Calculated properties

LiO [P42/mmc] by r2SCAN+rVV10 (remark: doubtful: it includes the strain energy of another functional's geometry) → enthalpy of formation -1.24 eV/atom [experimental value: Li2O2 (P63/mmc): formation enthalpy = -634.3 kJ/mol (298.15 K)]
IrPtCu6 [P-6m2] by PBEsol → cell volume per atom 12.3 Å³/atom